Computed values

With r2SCAN meta-GGA, we obtain for CaLa3Ru (No. 47) a resistivity × MFP, worst axis of 26.8 ×10⁻¹⁶ Ω m². With r2SCAN meta-GGA, we obtain for ZnAl2(SeO3)4 (Pc) a formation energy from the elements of -1.56 eV per atom.